Computed values

* HfTiPtSe6 (P3m1, no. 156), +4.5% biaxial (0001) strain at constant perpendicular cell length: PBE+D3(BJ) (remark: doubtful) electronic DOS in a window of about ±0.2 eV centered on the Fermi energy 0.257 states/eV per atom
* HfSnSe2Te2, two-dimensional crystal: DFT-LDA electronic DOS in a window of about ±0.2 eV centered on the Fermi energy 0.266 states/eV per atom
* Co3Ni (Pm-3m, no. 221): DFT (PBEsol) electronic DOS in a window of about ±0.2 eV centered on the Fermi energy 1.088 states/eV per atom, Fermi velocity averaged over the Fermi surface 2.905 10⁵ m/s, spin polarisation in the vicinity of the Fermi level -72.20 %, largest atomic spin magnetic moment 1.648 μB, energy relative to the P2/m phase 12.92 meV per atom
* SiTi (I-4m2): DFT (r2SCAN) electronic DOS in a window of about ±0.2 eV centered on the Fermi energy 0.346 states/eV per atom, Fermi velocity averaged over the Fermi surface 4.171 10⁵ m/s
* NbTaS2Se2 (P3m1, no. 156), under biaxial strain of +3% in the (0001) plane: PBE+D3(BJ) electronic DOS in a window of about ±0.2 eV centered on the Fermi energy 0.871 states/eV per atom, strain energy 22.29 meV per atom, mean in-plane stress (negative in compression) 5.877 GPa
* PbAu2ZrSe4 (Imm2, no. 44): DFT-LDA electronic DOS in a window of about ±0.2 eV centered on the Fermi energy 0.259 states/eV per atom
* NbMoCo6 (P-6m2), at 2.5 GPa: DFT (PBEsol) electronic DOS in a window of about ±0.2 eV centered on the Fermi energy 0.974 states/eV per atom
* Hf3C2 (P63/mmc), at 6 GPa: DFT (PBEsol) electronic DOS in a window of about ±0.2 eV centered on the Fermi energy 0.252 states/eV per atom